Calculated properties

Compound	Symmetry	System	Functional	Remark	Result
alpha-quartz SiO2	P3221	interstitial O, charge -2, atom: O with 2 Si at 1.67 to 1.75 Å, part of the defect	r²SCAN	-	ground-state q_Bader(O) -1.60 e; O Bader charge variation ΔQ with respect to the perfect lattice 0.02 e
amorphous InGaZnO4 of low density (5.24 g/cm³)	-	Ga atom (bonded to 4 O at 1.81 to 1.88 Å), defect-free, quenched sample 2	LAK on r2SCAN geometries	such values missed their lab check; a learned potential made the glass	quadrupole interaction constant C_Q of the ⁷¹Ga nucleus 13.5 MHz